Computed values

| crystal | space group | method | remark | net magnetic moment μ [μ_B/atom] |
|---|---|---|---|---|
| AcBiAl2O6 | R3 | HSE06 hybrid DFT | - | 0.00 |
| Sc2ZrS4 | I4/mmm | r2SCAN meta-GGA | - | 0.00 |
| ordered SnTe0.25S0.75 | #6 | r2SCAN+rVV10 | - | 0.00 |
| Cu29Be3Ge4 | P31m | r2SCAN meta-GGA | - | 0.00 |
| Ti5V4C6 | P21/m | r2SCAN meta-GGA | - | 0.00 |
| K2Ti3Sb2Te2 | #164 | r2SCAN+rVV10 | the magnetic order is undecided | 0.13 |
| Ra2Hf6N9 | #2 | r2SCAN meta-GGA | - | 0.00 |
| InAl2Te3 | #12 | HSE06+D3 | - | 0.00 |
| Zn2GeSiP4 | I-4 | r2SCAN meta-GGA | - | 0.00 |
| MnAg3In2 | #6 | DFT (PBEsol) | - | 0.00 |
| LiMg2AlTe4 | Pmn21 | r2SCAN+rVV10 | - | 0.00 |
| Pd2Hg2Al | #65 | r2SCAN meta-GGA | - | 0.00 |